gas-phase EI fragmentation C2F2 + e⁻ → [CF]⁺ + CF + 2e⁻, parent molecule: difluoroacetylene; ωB97M-V//ωB97X-D3(BJ); thermodynamic threshold (T = 0 K): 13.97 eV
Al2O3/In0.5Ga0.5As(110) stack, Al atom (bonded to 4 O at 1.75 to 1.96 Å and 1 As at 2.53 Å; 1.7 Å into the amorphous Al2O3 from the interface) in a stack; PBEsol ΔSCF on HSE06 geometries (remark: atoms' shifts narrowly missed their lab check; one small model of the interface; the alloy is an ordered stand-in; the frozen core made Al's shifts 12% off in test molecules); E_B − ⟨E_B⟩ for Al 2p (average taken inside the amorphous Al2O3): -0.77 eV; initial-state contribution to the Al 2p core-level shift relative to the mean line inside the amorphous Al2O3: 0.06 eV; Al 2p final-state shift vs. the mean BE inside the a-Al2O3 layer: -0.83 eV
SiIN(CH3)2* → SiN(CH3)2* + I* on the Si-terminated Mo3Si(110) surface; harmonic transition-state theory on optB88-vdW//rev-vdW-DF2 (remark: the same calculation in rev-vdW-DF2 missed its lab check on barriers); log10(k_f/s⁻¹) at 200 °C: 12.1; log10(k_f/s⁻¹) at 300 °C: 12.5; log10(k_f/s⁻¹) at 400 °C: 12.9; log10 of the site-normalized backward rate constant in s⁻¹ at unit coverages, 300 °C: 12.4
single interstitial Ga atom in a-Si3N4, total cell charge 0, mean over cells of the lowest-energy site; DD-PBE0 on r2SCAN geometries (remark: not checked against measurements; a learned potential made the glass; the guest binds to a flaw of the glass in some cells; charge or spin leaves the guest in some cells); solution energy relative to an isolated Ga atom: -0.95 eV
V_O near the a-Al2O3/a-InGaZnO4 interface, 5.1 Å into the amorphous Al2O3 from interface 1, total charge 0, reaction: the O vacancy + H2 → 2 H on its cations; DFT-r2SCAN (remark: one path at one site in one model; not checked against measurements); relative energy of the final state (zero: separated neutral site and H2 gas molecule): -0.13 eV
Ir(111) surface with a 1/4 ML (2×2) oxygen overlayer in fcc hollow sites, F atom (bonded to C, and to Ir of the surface) of intact adsorbed hexafluorobutadiene, adsorbed at an areal density of 0.98/nm²; r2SCAN ΔSCF on r2SCAN+rVV10 geometries (remark: its lab check passed, but had no case like this; at best metastable, as a reacted form is lower; a bond of the surface opens); F 1s core-electron binding energy (CEBE) from E_F on a scale anchored to one measured line: 684.91 eV
surface reaction HCOOH_ads → COOH_ads + H_ads on single-crystal Mo(110); harmonic transition-state theory on optB88-vdW//rev-vdW-DF2 (remark: the same calculation in rev-vdW-DF2 missed its lab check on barriers); log10(k_f/s⁻¹) at 200 °C: 9.4; log10(k_f/s⁻¹) at 300 °C: 10.1; log10(k_f/s⁻¹) at 400 °C: 10.7; log10 of the site-normalized backward rate constant in s⁻¹ at unit coverages, 300 °C: 5.5; log10 of the reactive sticking coefficient at 300 °C: 0.0
the gas-phase dissociative electron attachment e⁻ + TeOBr2 → TeOBr⁻ + Br; CCSD(T)//ωB97X-D3(BJ) (remark: not checked against measurements; a ground state's spin is unsure); thermodynamic threshold (T = 0 K): -0.24 eV
pseudomorphic Rh film on Zn(0001); r2SCAN+rVV10; pseudomorphic strain of the layer relative to its own face-centred cubic (111) plane (positive when stretched): -3.1 %
HfO2 in the monoclinic P21/c phase, polar-phase (011) in-plane lattice, ε_∥ = -3%, this phase in its lowest-energy epitaxial orientation; HSE06 on r2SCAN+rVV10 geometries (remark: not checked against measurements); highest occupied state relative to that of the polar Pca2_1 film (anion alignment): -0.12 eV; ΔE_CBM vs polar Pca21 film (anion alignment): -0.26 eV
Ni3Al in Pm-3m, Cl trapped at a vacancy of Ni; PBEsol on rescaled r2SCAN geometries (remark: not checked against measurements; run without spin, though r2SCAN would give the crystal moments; the small cell strains the interstitial, raising its energy); log10 of the vacancy-to-host-atom ratio at which half of the chlorine is trapped at 100 °C: -47.0; log10 of the vacancy-to-host-atom ratio at which half of the chlorine is trapped at 400 °C: -26.2; log10 of the vacancy-to-host-atom ratio at which half of the chlorine is trapped at 800 °C: -16.6
single hydrogen atom at an oxygen vacancy site in amorphous In-Ga-Zn oxide, cation ratio In:Ga:Zn = 1:3:2, q = -1, H–Ga = 1.68 and 1.89 Å, nearest O at 2.67 Å from H; DFT-r2SCAN (remark: a learned potential made the glass; this method's wavenumbers just missed their lab check); maximum harmonic vibrational wavenumber of H: 1549 1/cm; H Bader charge: -0.50 e